- outward diffusion of H at the N-terminated ε-TaN(10-11) surface, the most weakly bound atom of an adsorbed layer of 9.5 H atoms/nm² (8 per cell), with the others left on the surface, from its most stable site up to 2.15 Å deep to that on the surface: rev-vdW-DF2 (remark: not checked against measurements; the highest saddle may be that of a move along the surface; the saddle leads to a state with another adatom moved; not the effective barrier, as the route passes a lower minimum that would trap the atom) E$_{TS}$ − E$_{IS}$ without zero-point energy 1.31 eV
- diffusion of subsurface N toward the Ni/Si-terminated NiSi(010) surface, axes b < a < c, 1.7 N atoms/nm², from its most stable site 2.15 to 4.3 Å deep to that up to 2.15 Å deep: BEEF-vdW on rescaled rev-vdW-DF2 geometries (remark: not checked against measurements; run without spin, though it may be magnetic; the saddle leads to a state with a displaced host atom; not the effective barrier, as the route passes a lower minimum that would trap the atom) E$_{TS}$ − E$_{IS}$ without zero-point energy 0.30 eV
- outward F diffusion at Al-terminated θ-CuAl$_2$(001), 5.5 fluorine adatoms per square nanometer (4 per cell), all left on the surface but the most weakly bound, which reaches its best buried site no deeper than 2.15 Å from its best site 2.15 to 5 Å down: RPBE on rescaled rev-vdW-DF2 geometries (remark: not checked against measurements; not the effective barrier, as the route passes a lower minimum that would trap the atom) E$_{TS}$ − E$_{IS}$ without zero-point energy 1.33 eV
- F diffusion into the Si/Ti-terminated TiSi(210) surface, axes b < c < a, the most weakly bound atom of an adsorbed layer of 10.3 F atoms/nm² (10 per cell), with the others left on the surface, from its most stable site up to 2.15 Å deep to that 2.15 to 4.3 Å deep: rev-vdW-DF2 (remark: not checked against measurements; metastable, as a structure with a displaced host atom lies over 1 eV lower; not the effective barrier, as the route passes a lower minimum that would trap the atom) E$_{TS}$ − E$_{IS}$ without zero-point energy 0.97 eV